Simulation summary

1. ordered Sn0.375Ge0.375Si0.25 [Pmm2, No. 25], under uniaxial strain of +2% in the [010] direction, other dimensions fixed: PBE0 theoretical electronic band gap 0.00 eV